formula, space group, system, theory, remark, result
Al₂NbHf₃C₂, #156, -, MACE-MPA-0 (machine-learned potential), -, wavenumber of the lowest-lying optical phonon at the Brillouin zone centre (negative if imaginary) 54.48 1/cm
Sn₂Pb₃Se₄Te, #8, "In dopant on a Pb site (site 1 of 3), 1 in every 9 substituted", vdW-DF-C09, -, calculated highest occupied to lowest unoccupied eigenvalue gap 0.000 eV
Al₃Ti₂W, #38, -, PET-MAD-S 1.6 (machine-learned potential), -, mean atomic volume 15.7 Å³/atom
(110) Ga₂NP surface, #26, 6.1 Å slab, HSE06, -, calculated band gap E_g 2.67 eV
Ga₂HgSe₃Te, #1, "Li dopant on a Hg site, 1 in every 5 substituted", HSE06, "doubtful: a missing or small moment may come from starting with too little spin, or none", calculated widest gap in the density of states around E_F 1.723 eV; calculated highest occupied to lowest unoccupied eigenvalue gap 0.000 eV
Ti₄C₂SbP, #187, "neutral Sb antisite on the P site, 32-atom supercell, elemental reference states", SevenNet-l3i5 (machine-learned potential), -, formation enthalpy 2.20 eV
Cd₂BaRb₂S₄, #12, -, PET-MAD-S 1.6 (machine-learned potential), -, bulk elastic modulus 17 GPa
D022 niobium trialuminide, -, -, LDA (VWN), -, density of states N(E) averaged over approximately E_F ± 0.4 eV 0.183 states/eV per atom
CrCoAs₂, #31, -, HSE06, -, density of states N(E) averaged over approximately E_F ± 0.2 eV 0.288 states/eV per atom; spin polarization P close to the Fermi level 44.22 %; maximum local spin moment 2.792 μ_B
(010) AlCuSTe surface, #9, 7.9 Å slab, r2SCAN, -, surface energy per unit area 0.46 J m-2
W₅V₃, #123, -, MACE-MPA-0 (machine-learned potential), -, wavenumber of the lowest-lying optical phonon at the Brillouin zone centre (negative if imaginary) 59.46 1/cm
Ti2ZnSn, P4/mmm, "neutral Ti vacancy, 32-atom cell, from the pure elements", optPBE-vdW, doubtful: it includes the strain energy of another functional's geometry, formation enthalpy 1.21 eV
GaAg₂BaGe, #129, -, PET-OMAD-S (machine-learned potential), -, elastic tensor component C44 28.75 GPa; Poisson's ratio ν_H in the Hill approximation 0.329; v_L (polycrystal) 3.504 km s⁻¹; transverse wave speed c_T in a polycrystalline solid 1.768 km s⁻¹; Debye characteristic temperature from elastic data 209.6 K
CoZr₂Sc, #62, -, BEEF-vdW, -, density of states N(E) averaged over approximately E_F ± 0.4 eV 1.131 states/eV per atom
B2 VRu, Pm-3m, "(110) surface, 6.3 Å film", r2SCAN+SOC, -, E_vac − E_F 4.72 eV
Mo₅Nb, #12, "neutral Mo antisite on the Nb site, Nb-rich environment, 36 atoms per supercell", SG4, doubtful: it includes the strain energy of another functional's geometry, formation enthalpy 0.36 eV
Nb3Si2, P4/mbm, "Ir substituting for Nb (6-fold site), 1 in 18", r2SCAN+SOC, -, density of states N(E) averaged over approximately E_F ± 0.4 eV 0.514 states/eV per atom
Au2Cu8Si, C2/m, "(100) surface, 6.3 Å film", HISS, -, E_vac − E_F 4.45 eV
TiTaCN, R3m, -, r2SCAN, -, ΔH_f -1.27 eV/atom
BiAu₃Mg₂, #123, -, MS1, -, density of states N(E) averaged over approximately E_F ± 0.2 eV 0.349 states/eV per atom
Ba5RhAu2, Pbam, "neutral Rh vacancy, 32-atom cell", HSE06, -, density of states N(E) averaged over approximately E_F ± 0.4 eV 0.648 states/eV per atom
BZrN2Cl, I-4m2, -, r2SCAN, -, a 3.954 Å; c-axis length 8.814 Å; mass density 3.988 g cm⁻³; mean nearest-neighbour (NN) spacing 1.795 Å; separation of the closest pair of atoms 1.340 Å
Y3Au2Al3, P-62m, -, revTPSS, -, ΔH_f -0.59 eV/atom
AlNiScO₄, #74, "neutral missing Al atom, 28-atom supercell, elemental reference states", r2SCAN, not the ground state; doubtful, formation enthalpy 10.16 eV
Al₃B₅N₅P₃, #8, "atomically thin sheet, 1 layer thick", HSE06+D3(BJ), -, calculated band gap E_g 1.62 eV
spinel copper cobaltite, -, "neutral F interstitial defect, 28-atom supercell, elemental reference states", HSE06, doubtful: it includes the strain energy of another functional's geometry, formation enthalpy 0.77 eV
(100) Sc₄SiTe₃ surface, #139, 14.2 Å slab, GAM, -, calculated band gap E_g 0.00 eV
Ga₄Pd₂Sc₃, #174, -, LDA, -, density of states N(E) averaged over approximately E_F ± 0.4 eV 0.412 states/eV per atom
Co2ZrSi2, I4/mmm, -, HSE06, -, mean atomic volume 13.1 Å³/atom
Mo₅Ta₂C₃N₄, #187, "B dopant on a C site (next to 3 Mo and 3 Ta), 11.1% B-doped", r2SCAN, -, a 2.923 Å; c-axis length 19.92 Å; avg. dopant–NN distance (6 neighbors) 2.249 Å; ΔV/V (per-atom volumes) 0.438 %
Al4CO4, Cmc21, "P substituting for Al (site 1 of 3), 12.5% P", PBEsol, -, calculated widest gap in the density of states around E_F 2.738 eV; calculated highest occupied to lowest unoccupied eigenvalue gap 2.738 eV
(110) Gd₂OS₂ surface, #14, 10.6 Å slab, HISS, -, maximum local spin moment 6.937 μ_B